DFT results

compound & space group & method & remark & alloy formation enthalpy from the P4/mbm parent compounds RuInSn and MnInSn [meV per atom] \\
\hline
tetragonal MnRu$_{3}$In$_{4}$Sn$_{4}$ & P4 & r²SCAN & doubtful: it includes the strain energy of another functional's geometry & -9.366 \\
tetragonal Mn$_{3}$RuIn$_{4}$Sn$_{4}$ & P4 & r²SCAN & doubtful: it includes the strain energy of another functional's geometry & -41.94 \\